Computed values

NbCr3Al2C2 (space group P3m1, No. 156) ((0001) in-plane biaxial strain of -2%) was studied in HISS, where its theoretical band gap equals 0.00 eV.